Calculated properties

tetragonal Cs2CaCl4 in I4/mmm was studied in r²SCAN, where its volume equals 35.8 Å³ per atom. Within PBEsol, rhombohedral SrCaIrRh3 in R3m is found to have a volume of 18.0 Å³ per atom. orthorhombic Ba4Mg4As3PO2 in Amm2 was studied in PBEsol, where its volume equals 22.9 Å³ per atom. tetragonal NbV4Pt5 in P4/mmm was studied in MACE-MPA-0 (machine-learned potential), where its volume equals 14.7 Å³ per atom.